With diffusion Monte Carlo on cohesion (with LDA's fixed nodes), we obtain for MgKP (P4/nmm, No. 129) a cohesive energy by diffusion Monte Carlo of 2.73 eV per atom.